ordered Zn0.5Hg0.5Se0.25Te0.75 (Pmm2, No. 25) / TASK / theoretical band gap 0.76 eV
Fe3Pt4Ni5 (Pmmm, No. 47), uniaxial strain ε = +2.4% along [001] / LDA / net magnetic moment 1.12 μB/atom